Simulation summary

At the DFT-HSE06 level, EuAl2CmO6 (Imm2, No. 44) shows a theoretical band gap of 1.9 eV. At the r2SCAN+rVV10 level, Cs4GeCl6 (R-3c, No. 167) shows a theoretical band gap of 4.0 eV. At the DFT-r2SCAN level, Ca2IrPd3Ge4 (P-4m2, No. 115) shows a theoretical band gap of 0.0 eV. At the DFT-HSE06 level, Ag2BO2F (Cmcm, No. 63) shows a theoretical band gap of 2.7 eV. At the DFT-r2SCAN level, CsPd(SO4)2 (C2/m) shows a theoretical band gap of 0.8 eV. At the DFT-HSE06 level, CsBrO3 (R3m, No. 160) shows a theoretical band gap of 5.6 eV. At the DFT-HSE06 level, CuNi2F6 (C2/m) shows a theoretical band gap of 4.0 eV. According to GW (G0W0 from r2SCAN), Ba2Zr7O16 (R-3) has a theoretical band gap of 5.8 eV. At the r2SCAN+U+rVV10 level, K3AgMn2Br9 (P-3m1, No. 164) shows a theoretical band gap of 0.0 eV. According to DFT-HSE06, NiPd2Pt9 (P4/mmm, No. 123) has a theoretical band gap of 0.0 eV. At the DFT-HSE06 level, GeAs2O7 (P-1) shows a theoretical band gap of 4.8 eV. According to DFT-HSE06, Mg2BN2Br (C2/c, No. 15) has a theoretical band gap of 4.6 eV. At the DFT-r2SCAN level, EuInGe2O7 (C2, No. 5) shows a theoretical band gap of 0.6 eV. According to DFT-HSE06, Mg14AlCrO16 (Pmmm, No. 47) has a theoretical band gap of 0.8 eV. According to r2SCAN+rVV10, Cs2NpO2Cl4 (C2/m) has a theoretical band gap of 1.3 eV. At the DFT-HSE06 level, K3CoBr5 (I4/mcm) shows a theoretical band gap of 3.9 eV. According to DFT-HSE06, C11H12N4O7S (P1, No. 1) has a theoretical band gap of 2.6 eV. At the DFT-HSE06 level, BaNb(BO3)2 (R-3) shows a theoretical band gap of 1.8 eV. At the DFT-HSE06 level, RbKCoO3 (P2_1/m, No. 11) shows a theoretical band gap of 2.3 eV. According to DFT-HSE06, Pb5V3O12F (P6_3/m, No. 176) has a theoretical band gap of 4.0 eV. At the DFT-HSE06 level, Sr2Ti6O11N2 (Cm, No. 8) shows a theoretical band gap of 3.1 eV. According to DFT-HSE06, SnV2O6 (C2/m, No. 12) has a theoretical band gap of 1.6 eV. According to DFT-HSE06, Tb6RhBr10 (P-1, No. 2) (remark: 4f levels left out) has a theoretical band gap of 0.4 eV. At the r2SCAN+rVV10 level, ordered NaBr0.8Cl0.2 (Immm, No. 71) shows a theoretical band gap of 5.0 eV. At the DFT-HSE06 level, C7H11N3O4 (P2_1, No. 4) shows a theoretical band gap of 5.5 eV. According to DFT-HSE06, Sr2CaTe3 (P-3m1) has a theoretical band gap of 2.4 eV. According to DFT-HSE06, Nd2MgFeO6 (P2_1/c, No. 14) (remark: 4f levels left out) has a theoretical band gap of 2.0 eV. According to r2SCAN+rVV10, RbHgI3·H2O (Cc, No. 9) has a theoretical band gap of 2.0 eV. According to DFT-r2SCAN, RbWSbO6 (Ima2, No. 46) has a theoretical band gap of 3.4 eV. According to DFT-HSE06, Cs3NaOs2O9 (P6_3/mmc, No. 194) has a theoretical band gap of 0.9 eV. According to DFT-HSE06, PbHgTc2O8 (R-3m, No. 166) has a theoretical band gap of 1.4 eV. At the DFT-HSE06 level, Y2CClF (P3m1, No. 156) shows a theoretical band gap of 2.0 eV.